Calculated properties

According to LDA, the point defect Cd_Ca in calcium digermanide (P3̄m1) (site fraction 1/9) (remark: doubtful) has a substitutional energy of 2.1 eV.
According to PET-MAD-S 1.6 (machine-learned potential), the point defect Zr_Hf in TiHfCN (R3m) (site fraction 1/7) has a substitutional energy of 0.2 eV.
According to MACE-MPA-0 (machine-learned potential), the point defect La_Mg in ordered Mg₀.₂₅Zn₀.₇₅O (P3m1) (site fraction 1/4) has a substitutional energy of 0.3 eV.
At the r2SCAN+rVV10 level, the point defect Si_Ga in beta-gallium(III) nitride (site fraction 1/27) shows a substitutional energy of 0.2 eV.
At the LDA level, the point defect P_Si (site 4 of 4) in ordered Si₀.₅Sn₀.₅ (P1) (site fraction 1/16) shows a substitutional energy of 0.2 eV.
At the r2SCAN+D3(BJ) level, Sb substituting for Se (site 3 of 3) in Mo2Se3Te (P3m1) (under -1.5% of biaxial strain in the (0001) plane, 1 in 12) (remark: doubtful: it includes the strain energy of another functional's geometry) shows a substitutional energy of 2.1 eV.
At the PET-OMAD-S (machine-learned potential) level, the point defect P_Se in NbWSe₂Te₂ (P6̄m2) (site fraction 1/8) (remark: doubtful: it includes the strain energy of another functional's geometry) shows a substitutional energy of 0.8 eV.
At the r2SCAN+rVV10 level, the point defect Ag_Mg (site 2 of 3) in Mg₇Li (P6̄m2) (site fraction 1/21) (remark: doubtful: it includes the strain energy of another functional's geometry) shows a substitutional energy of -0.2 eV.